## W at the Σ11 (113)[1-10] symmetric tilt grain boundary in fcc Cu, substituting for Cu, 1.18 solute atoms per nm²
r2SCAN + Landauer transport results
remark: this method missed its lab check on pure metals' clean boundaries; may not be converged
specific resistance added to the clean boundary's: 0.395 fΩ m²
specific resistance: 0.460 fΩ m²
mean electron reflection probability: 34.3 %
Landauer conductance per area: 0.7458 ×10¹⁵ S/m²

## L12 Al3Sc Σ5 (210)[001] symmetric tilt boundary with Zn replacing Sc, solute concentration per unit boundary area: 0.89 nm⁻²
PBEsol + Landauer transport results
remark: the same calculation in r2SCAN missed its lab check on pure metals' clean boundaries; may not be converged
specific resistance added to the clean boundary's: 0.17 fΩ m²
specific resistance: 1.65 fΩ m²
mean electron reflection probability: 48.8 %
Landauer conductance per area: 0.2964 ×10¹⁵ S/m²

## Cu substituting for Al at the Σ9 (221)[1-10] symmetric tilt grain boundary in CsCl-type RuAl, 1.25 solute atoms per nm²
r2SCAN + Landauer transport results
remark: this method missed its lab check on pure metals' clean boundaries; may not be converged
specific resistance added to the clean boundary's: 0.092 fΩ m²
specific resistance: 0.942 fΩ m²
mean electron reflection probability: 56.5 %
Landauer conductance per area: 0.5998 ×10¹⁵ S/m²

## H-decorated Σ17 [001](530) symmetric tilt GB of bcc-Mo, interstitial impurity, 3.46 impurity atoms per nm²
LAK + Landauer transport results
remark: the same calculation in r2SCAN missed its lab check on pure metals' clean boundaries; the solute changed the boundary's structure; may not be converged
specific resistance added to the clean boundary's: -0.030 fΩ m²
specific resistance: 0.907 fΩ m²
mean electron reflection probability: 51.2 %
Landauer conductance per area: 0.5646 ×10¹⁵ S/m²